{"compound": "surface reaction HCl* → Cl* + H* on the Si-terminated MnP-type RhSi(011) surface (axes b < a < c)", "method": "rev-vdW-DF2", "remark": "this method missed its lab check", "activation barrier from the adsorbed reactant [eV]": 0.09, "energy of the transition state relative to the gas-phase reactant [eV]": -0.25}
{"compound": "gas-phase dissociative electron attachment e⁻ + Mo(vinyl)F5 → MoF5 + C2H3⁻", "method": "PBE0-D3(BJ)//ωB97X-D3(BJ)", "remark": "not checked against measurements", "thermochemical threshold energy at 0 K [eV]": 0.83}
{"compound": "ZnS(110) (B3 structure) with a partially dissociated H2S layer (1:1 with surface Zn, one-third present as SH + H)", "system": "band of the rock of SH2 bonded to Zn (mixed with the bend of SH bonded to Zn; the lower in wavenumber of 2 such; 3 modes per cell), 1.2 nm² cell", "method": "r2SCAN+rVV10", "remark": "not checked against measurements", "infrared intensity (per cell, field normal to the surface) [km/mol]": 0.9}
{"compound": "the reaction SiO* → O* + Si* on Mo(321)", "method": "RPBE//rev-vdW-DF2", "remark": "the barrier may be too low, as DFT didn't follow the whole path", "activation barrier from the adsorbed reactant [eV]": 0.40, "energy of the transition state relative to the gas-phase reactant [eV]": -3.48}